[r2SCAN+rVV10] F-terminated m-HfO₂(1̄11) (18.3 F nm⁻²), surface F atom (bonded to Hf; 0.5 Å below the adsorbate-free surface's top heavy atom) beside intact adsorbed MeSH, coverage 0.76 per nm² (remark: the surface is metastable, as it has a lower form; a bond of the surface opens): interatomic distance between bonded F and Hf atoms = 1.91 Å